{"compound": "NbPdSi", "space_group": "Pnma", "system": "(0 1 0) surface plane, 3.7 Å slab", "method": "PET-OMAD-S (machine-learned potential)", "surface energy [J/m2]": 2.28}
{"compound": "Ti2Pd3", "space_group": "Cmcm", "method": "vdW-DF3-opt1", "density of states within about 0.2 eV of the Fermi level [states/eV per atom]": 0.826}
{"compound": "Pd8GaTe2", "space_group": "P-1", "system": "Mn incorporated on the Pd sublattice (next to 8 Pd and 3 Te), substitution level 1/24", "method": "GGA-PBEsol", "density of states within about 0.4 eV of the Fermi level [states/eV per atom]": 0.426, "spin polarisation near the Fermi level [%]": -3.42, "net spin moment of the cell [μB]": 4.37, "largest spin moment on one atom [μB]": 4.000}
{"compound": "SrCa5Se6", "space_group": "C2/m", "system": "(010) surface, 6.3 Å film", "method": "HSE06 hybrid DFT", "mean distance to the nearest neighbour [Å]": 2.941, "distance between the film's outermost nuclei [Å]": 4.342, "shortest distance between two atoms [Å]": 2.887}
{"compound": "Ti6VMoC4", "space_group": "R3m", "system": "neutral C vacancy (next to 1 Mo, 4 Ti and 1 V), 24-atom supercell, elemental reference states", "method": "r²SCAN+SOC", "remark": "doubtful: it includes the strain energy of another functional's geometry", "defect formation energy [eV]": 2.70}
{"compound": "Cu2GeS3", "space_group": "Imm2", "system": "Si incorporated on the Cu sublattice, 10% Si-doped", "method": "TM", "density of states within about 0.4 eV of the Fermi level [states/eV per atom]": 0.173}
{"compound": "Ti6PtSn", "space_group": "Pm-3", "system": "neutral Sn vacancy, 32-atom supercell, elemental reference states", "method": "PET-OMat-S (machine-learned potential)", "defect formation energy [eV]": 3.69}
{"compound": "FePd3Ag", "space_group": "C2/m", "method": "GGA-PBEsol", "remark": "doubtful: the cells may differ in a second way, such as a distortion that only some of them made, so their differences needn't come from the stated change", "volume [Å³/atom]": 14.4}
{"compound": "Al4N2PAs", "space_group": "P3m1", "system": "Se incorporated on the As sublattice, substitution level 1/4", "method": "r2SCAN meta-GGA", "lattice constant a [Å]": 3.517, "lattice constant c [Å]": 11.63, "mean distance from the doped site to its 4 nearest neighbours [Å]": 2.431, "change in volume per atom [%]": 0.569}
{"compound": "Ag4Cu3", "space_group": "C2/m", "system": "(110) surface, 10.9 Å film", "method": "HSEsol", "density of states within about 0.2 eV of the Fermi level [states/eV per atom]": 0.231}
{"compound": "HfZrTaTe4Se2", "space_group": "Cm", "method": "r²SCAN+D3(BJ)", "density of states within about 0.4 eV of the Fermi level [states/eV per atom]": 0.380, "energy of mixing from HfZrTaTe6 and HfZrTaSe6 in the Cm structure [meV/atom]": 0.872}
{"compound": "PdAuNiSn2", "space_group": "P3m1", "method": "MACE-MPA-0 (machine-learned potential)", "volume [Å³/atom]": 18.7}
{"compound": "HgP2", "space_group": "P-3m1", "system": "Te substituting for P, 1 in 18", "method": "mBEEF", "calculated gap between filled and empty levels [eV]": 0.000}
{"compound": "V4FeS4", "space_group": "I4/m", "method": "GGA-PBEsol", "density [g/cm³]": 5.348, "mean distance to the nearest neighbour [Å]": 2.292, "lattice constant a [Å]": 8.767, "lattice constant c [Å]": 3.133, "mean distance from V to its 7 nearest neighbours [Å]": 2.409, "mean distance from Fe to its 7 nearest neighbours [Å]": 2.507}
{"compound": "Au8Sn", "space_group": "I4/mmm", "method": "PBEsol+D3(BJ)", "density of states within about 0.4 eV of the Fermi level [states/eV per atom]": 0.336}
{"compound": "SiCl2", "space_group": "Pnma", "system": "As incorporated on the Si sublattice, substitution level 1/8", "method": "r²SCAN+D3(BJ)", "remark": "doubtful", "net spin moment of the cell [μB]": 0.004, "largest spin moment on one atom [μB]": 0.018}